First-principles data

[r²SCAN+rVV10] Ti(HPO4)2·H2O in P2_1/c: mdh* = 9.2 m₀, hole effective density of states (Nv) at room temperature = 7e+20 cm⁻³, VB1–VB2 splitting = 0.00 eV